Compound & Symmetry & System & Method & Remark & Result \\
\hline
Ba4 Ca1 Sr3 Te8 & R-3m, No. 166 & - & DFT-PBEsol & - & hole mass (harmonic mean over directions) 0.357 m_e; energy of mixing from BaSrTe2 and BaCaTe2 in the R-3m structure 3.578 meV/atom \\
Si1 Te3 Y1 & P-31m, No. 162 & free-standing 2D crystal, 1 ML & r²SCAN+rVV10 & - & hole mass (harmonic mean over directions) 0.258 m_e \\
Ba1 Se1 Sr3 Te3 & Amm2, No. 38 & - & DFT-PBEsol & - & hole mass (harmonic mean over directions) 0.388 m_e; shear modulus (Hill average) 21.88 GPa; Young's modulus (Hill average) 54.73 GPa; energy of mixing from Ba4SeTe3 and Sr4SeTe3 in the Cmmm structure 4.505 meV/atom; Poisson's ratio (Hill average) 0.251; longitudinal speed of sound in a polycrystal 3.635 km/s \\
Rb4Al3InBi4H4 & P3m1 & - & DFT-r2SCAN & - & hole mass (harmonic mean over directions) 0.109 m_e; energy of mixing from RbInBiH and RbAlBiH in the P3m1 structure 1.602 meV/atom \\
Cd2 Hg1 Mg1 Se4 & I-42m, No. 121 & - & DFT (LDA) & - & hole mass (harmonic mean over directions) 0.178 m_e \\
Be4 Bi1 P6 Sb1 Sn4 & P1, No. 1 & - & DFT-r2SCAN & - & hole mass (harmonic mean over directions) 0.167 m_e; energy of mixing from Be2Sn2P3Sb and Be2Sn2P3Bi in the C2 structure 0.570 meV/atom \\
Al3 As2 Ga1 P1 Sb1 & P1, No. 1 & - & SCAN & - & hole mass (harmonic mean over directions) 0.233 m_e \\
Au1 Br2 Na1 & R-3m, No. 166 & - & DFT-HSE06 & doubtful & hole mass (harmonic mean over directions) 1.547 m_e \\
Pt1 S8 Se2 Sn4 & Cm, No. 8 & - & OFR2 & doubtful & hole mass (harmonic mean over directions) 0.673 m_e \\
Bi2 O7 Te2 & C2/m, No. 12 & - & DFT-PBEsol & doubtful & hole mass (harmonic mean over directions) 1.991 m_e \\
La1 O6 Sb1 Zr1 & P312, No. 149 & - & DFT-r2SCAN & doubtful & hole mass (harmonic mean over directions) 2.117 m_e \\
S4 Te1 Zr1 & P2/m, No. 10 & free-standing 2D crystal, 4 ML & rVV10 & doubtful & hole mass (harmonic mean over directions) 0.185 m_e \\